Computed values

[RPBE//rev-vdW-DF2] NH2(ads) on PF3-precovered Ir(111) with a PF3 areal density of 2.9 × 10^14 cm⁻², surface cell area 1.03 nm² (remark: the same calculation in rev-vdW-DF2 missed its lab check on clean surfaces): formation energy (reference species: NH3(g), H2(g)) = 0.17 eV, ΔE_ads relative to the clean surface (positive = weaker adsorption) = 0.09 eV
[r²SCAN] O_i defect in amorphous In-Ga-Zn oxide, cation ratio In:Ga:Zn = 1:3:6, site where it relaxes to a peroxide ion at charge 0, O bonded to Zn (1.92, 1.95, 2.24 Å) and its partner O to Zn (1.98, 2.10 Å), EF at the conduction band bottom, against ½O2 (remark: a learned potential made the glass; not checked against measurements, and a related check on crystals missed; one site in one model; includes a lasting rearrangement of the glass): ΔEf (charge -2) = -1.46 eV
[optB88-vdW//rev-vdW-DF2] SiH2F adsorbed on Ni/Si-terminated NiSi(010) (axes b < a < c) (remark: the same calculation in rev-vdW-DF2 missed its lab check; a bond is so stretched that an adsorbate may be little more than its pieces; some starts fell apart, so it may be short-lived): formation energy relative to HF(g), SiH4(g) and H2(g) = -2.03 eV
[rev-vdW-DF2] SiHF adsorbed on the Si-terminated HfSi(210) surface (b < c < a) (remark: this method missed its lab check): formation energy relative to HF(g), SiH4(g) and H2(g) = -1.77 eV